Simulation summary

| crystal | space group | method | lowest optical phonon frequency [cm^-1] | maximum vibrational wavenumber [cm^-1] |
|---|---|---|---|---|
| TlBaLaBr6 | P-6 | r2SCAN+rVV10 | 19 | 174 |